| formula | case | method | remark | Arrhenius activation energy of the reaction from the adsorbed state at 250 °C [eV] | base-10 logarithm of the unimolecular rate constant from the adsorbed state in s⁻¹ at 250 °C | log10(k_rev/s⁻¹) at 250 °C | log10 of the reactive uptake coefficient at 250 °C |
|---|---|---|---|---|---|---|---|
| amorphous SiO2 surface with an OH density of 4.1 nm⁻² | reaction O-H* + Ru(EtCp)2 → O-Ru(EtCp)* + EtCpH (Ru(EtCp)2 = bis(ethylcyclopentadienyl)ruthenium) at a full inhibitor layer of benzoic acid (bound by PhCOOH + OH* → C7H5O2* + H2O; 3.4 per nm²), less one molecule per cell,, in-plane cell area 1.45 nm², pressure of the gas 10 Pa | transition-state theory on optB88-vdW//r2SCAN+rVV10 | not checked against measurements; one patch of a glass that a learned potential made; the slab has a lower form; with estimated vibrations | 3.73 | -24.9 | 6.7 | -28.8 |